gaseous AlCl2(NH2), name: amidodichloroaluminium
functional: PBE0-D3(BJ)//ωB97X-D3(BJ)
vertical ionization potential: 10.32 eV

cyclo[CH2CHCHCHCHCH]* → C6H6* + H* on Ni(111)
functional: harmonic transition-state theory on r²SCAN+rVV10//rev-vdW-DF2
remark: the same calculation in rev-vdW-DF2 missed its lab check on barriers
log10 k_fwd (s⁻¹) at 200 °C: 9.4
log10 k_fwd (s⁻¹) at 300 °C: 10.1
log10 k_fwd (s⁻¹) at 400 °C: 10.5
log10 of the reverse reaction rate per site in s⁻¹ at unit coverages and 300 °C: 3.9

InGaZnO4 in the amorphous phase, O atom (bonded to 2 Ga and 1 Zn at 1.84 to 1.95 Å), non-defective cell, melt-quench realization 1
functional: LAK on r²SCAN geometries
remark: such values missed their lab check; a learned potential made the glass
¹⁷O quadrupole coupling constant (C_Q): 4.81 MHz

amorphous In-Ga-Zn oxide (In:Ga:Zn = 4:2:3), O atom (neighbours Zn at 1.90 Å (which has 4 O), In at 2.13 Å (5 O), In at 2.15 Å (6 O); 2.57 Å from the defect) at interstitial H (charge -1; as H on metal; nearest metals Zn at 1.6 Å, In at 2.1 Å, In at 2.9 Å, In at 3.0 Å and In at 3.1 Å)
functional: HSE06 on r²SCAN geometries
remark: such values missed their lab check; a learned potential made the glass; usually not the lowest form at this charge
¹⁷O quadrupole coupling constant (C_Q): 4.76 MHz
quadrupolar asymmetry parameter η_Q: 0.64

intermediate in the aqueous oxidation of the Si-Si bond of Si(OH)-Si under the dimer of a nine-atom cage cut from Si(100) and capped with H (a cluster model of silicon) by HO2⁻, 3 further explicit waters, etchant at 1 mol/L, multistep oxidation; at this point: adduct
functional: B3LYP-D4/C-PCM
Si-Si bond distance (bond to the leaving group): 2.403 Å

Si(nPr)Cl3 adsorbed on bare Mo(110), coverage 0.89 per nm², reacted: split into SiC3H7 (on Mo) and 3 × Cl (on Mo), 3 Si-Cl bonds opened
functional: r²SCAN+rVV10
remark: this method missed its lab check; other products may be lower
reactive adsorption energy from the gas (negative if exothermic): -5.90 eV

gas-phase dissociative ionization e⁻ + MoCp2Cl → MoCpCl⁺ + Cp + 2 e⁻
functional: ωB97M-V//ωB97X-D3(BJ)
remark: not checked against measurements
thermochemical threshold at 0 K: 10.25 eV

Al(CH3)2Cp adsorbed on Al-terminated RuAl(100)
functional: RPBE//rev-vdW-DF2
remark: the same calculation in rev-vdW-DF2 missed its lab check
formation energy (against Al(CH3)2Cp(g)): -0.22 eV
formation energy referenced to solid Al and gas-phase CH4 and H2: 7.60 eV